DFT results

Q: What does r2SCAN+U+rVV10 and HSE06 give for MnC6O6N2H6S2F6 (P-1)?
A: The high-frequency dielectric constant is 2.22, the ε_0 − ε_∞ is 1.41, the optical index n is 1.49, the optical anisotropy Δn is 0.106, the electronic zero-frequency reflectivity R(0) is 0.039 and the electronic dipole polarizability is 23.3 Å³ per formula unit.

Task: estimate the r2SCAN+U and HSE06 result for ZnMnSiO4 (Cmcm).
Answer: high-frequency dielectric constant 3.32, ε_0 − ε_∞ 7.87, optical index n 1.82, optical anisotropy Δn 0.036, electronic zero-frequency reflectivity R(0) 0.085 and electronic dipole polarizability 7.99 Å³ per formula unit

Q: What does HSE06 give for BaZr(BO3)2 (R-3)?
A: The high-frequency dielectric constant is 3.13, the optical index n is 1.77, the optical anisotropy Δn is 0.135, the electronic zero-frequency reflectivity R(0) is 0.077 and the electronic dipole polarizability is 13.0 Å³ per formula unit.

Q: What does r2SCAN and HSE06 give for Sr2CoN2 (I4/mmm)?
A: The high-frequency dielectric constant is 5.73, the ε_0 − ε_∞ is 9.50, the optical index n is 2.39, the optical anisotropy Δn is 0.229, the electronic zero-frequency reflectivity R(0) is 0.169 and the electronic dipole polarizability is 13.6 Å³ per formula unit.